Computed values

Crystal, Space group, Case, Method, Remark, "Nearest-neighbour distance d_NN of K (neighbour: Se), charge -1 [Å]"
orthorhombic Sb2Se3, #62, K interstitial, DD-RSH-CAM, this charge state isn't settled, 3.01